First-principles data

| Compound | Symmetry | Case | measured | Functional | Remark | Result |
|---|---|---|---|---|---|---|
| GaInSc2O6 | R3, #146 | (0001) plane strained biaxially by +0.5% | - | r2SCAN | - | lattice parameter along the a axis 5.329 Å; c-axis lattice parameter 14.14 Å; ρ 5.309 g/cm3; mean nearest-neighbour distance 2.033 Å; min. O–1NN distance 1.971 Å; longest O–X distance (X = first-shell neighbor) 2.294 Å |
| hcp yttrium | - | - | - | r2SCAN | - | density of states within about 0.2 eV of the Fermi energy 1.873 states/eV per atom; Fermi velocity averaged over the Fermi surface 2.808 10⁵ m/s |
| AlNaTe2 | Amm2, #38 | - | - | PBE+D3(BJ) | - | average volume per atom 27.6 Å³ per atom |
| ordered Cd0.5Hg0.5Te | P3m1, #156 | - | - | r2SCAN+D3(BJ) | - | average volume per atom 34.7 Å³ per atom |
| GaPb | R-3m, #166 | - | - | optB86b-vdW | - | density of states within about 0.2 eV of the Fermi energy 0.455 states/eV per atom; Fermi velocity averaged over the Fermi surface 12.15 10⁵ m/s |
| Al2BiLaO6 | I-42m, #121 | (001) plane strained biaxially by +1.2% | - | r2SCAN | - | strain perpendicular to the (001) plane -0.987 % |
| AlIn2Sb3 | P3m1, #156 | - | - | vdW-DF2 | - | average volume per atom 38.0 Å³ per atom |
| Sc2Ga2Al3N7 | Cm | - | - | PBEsol | - | average volume per atom 9.5 Å³ per atom |
| InAlPSb | Pmm2 | - | - | PBE | - | density of states within about 0.2 eV of the Fermi energy 0.365 states/eV per atom; Fermi velocity averaged over the Fermi surface 9.422 10⁵ m/s |
| ordered Sn0.5Si0.5O2 | C2, #5 | (010) plane strained biaxially by -2.4% | - | PBEsol | - | calculated smallest valence-to-conduction band gap at the same k-point 2.530 eV |
| Mn3Cr5Hf4 | P63/mmc, #194 | - | - | PBE | - | highest spin moment of any atom 0.890 Bohr magnetons |
| NbVO4 | Cmmm, #65 | - | - | LDA | - | magnetization M 0.30 μB/atom |
| MnSe2 (manganese diselenide) | Pa-3, #205 | ferromagnetically ordered | - | PBE | - | formation energy per atom -0.29 eV atom⁻¹ |
| MoTiS4 | P-6m2, #187 | pressure: 6 GPa | - | rev-vdW-DF2 | - | average volume per atom 16.7 Å³ per atom |
| GaBP2 | R3m | +1% biaxial strain in the (0001) plane | - | PBE+D4 | - | total energy per atom referenced to zero strain 2.333 meV per atom; ⟨σ∥⟩ (tension positive) 2.320 GPa |
| InTlLi2 | F-43m, #216 | - | - | PBE | - | formation energy per atom -0.21 eV atom⁻¹ |
| ordered Mg0.5Zn0.5Te | P3m1, #156 | lattice fixed to that of MgMnTe2 | - | PBEsol | - | mean nearest-neighbour distance 2.712 Å; mean Zn-site bond distance (CN = 4) 2.708 Å |
| NbW3 | Cmmm | - | - | PBE | doubtful: it includes the strain energy of another functional's geometry | formation energy per atom -0.03 eV atom⁻¹ |
| TaSnTiS6 | - | sheet | - | LDA | - | density of states within about 0.2 eV of the Fermi energy 0.191 states/eV per atom |
| SrSbP | P4/nmm | +2.4% biaxial strain in the (001) plane, other dimensions held | - | PET-MAD-S 1.6 (machine-learned potential) | - | total energy per atom referenced to zero strain 12.81 meV per atom; ⟨σ∥⟩ (tension positive) 2.771 GPa |
| CuAu-ordered Al0.5Ga0.5N | P-4m2, #115 | - | - | HSE06@PBE | - | calculated smallest valence-to-conduction band gap at the same k-point 4.367 eV |
| VZrS2Te2 | P-6m2 | on the lattice of WZrS2Te2 | - | optB88-vdW | - | density of states within about 0.2 eV of the Fermi energy 0.856 states/eV per atom; degree of spin polarisation around EF -28.94 %; highest spin moment of any atom 0.860 Bohr magnetons |
| Cd2Ta2O7 (cadmium pyrotantalate) | Fd-3m, #227 | +3% uniaxial deformation along [110], cell otherwise fixed | - | MACE-MPA-0 (machine-learned potential) | - | total energy per atom referenced to zero strain 9.750 meV per atom; stress along the uniaxial loading direction (positive for tension) 7.599 GPa |
| SrTiO3 (STO) | R3m, #160 | lattice fixed to that of BaTiO3 | unstrained SrTiO3 (cubic perovskite, Pm-3m): smallest direct gap = 3.75 eV | WC | - | calculated smallest valence-to-conduction band gap at the same k-point 2.956 eV |